Simulation summary

[r2SCAN meta-GGA] H at the Σ11 (332)[1-10] symmetric tilt grain boundary in bcc Mo, 1.07 solute atoms per nm² (remark: this method missed its lab check): segregation energy from its most stable site in bulk Mo (negative if bound) (most stable site) = -0.83 eV